DFT results

Compound	Symmetry	Case	Method	Remark	Substitutional energy [eV]
Ti2Rh	I4/mmm	Cu substituting for Ti, 1 in 18	DFT-PBEsol	-	1.44
MnGaGe	No. 129	Ti substitutional on Mn (TiMn), 1 in 8	DFT-r2SCAN	doubtful: it includes the strain energy of another functional's geometry	-1.09
Al₇N₂As₅	No. 8	Te substitutional on As (TeAs) (site 3 of 3), 1 in 10	DFT-r2SCAN	-	0.86
MgCd2ZnO4	Cm	In substituting for Mg (site 1 of 2), 1 in 4	DFT-r2SCAN	-	2.51
KBiO₂	No. 15	Pb substitutional on Bi (PbBi), 1 in 8	vdW-DF-cx	doubtful: it includes the strain energy of another functional's geometry	1.05
ferroelectric LiNbO₃	-	Te substitutional on Li (TeLi), 1 in 8	DFT-r2SCAN	-	8.73
MgAg₆Bi	No. 187	Cd substitutional on Ag (CdAg) (site 2 of 2), 1 in 18	r2SCAN+SOC	doubtful: it includes the strain energy of another functional's geometry	-0.09
Cu₂ZnSnS₄	No. 82	Sc substitutional on Cu (ScCu) (site 1 of 2), 1 in 8	r2SCAN-L	doubtful: it includes the strain energy of another functional's geometry	-1.49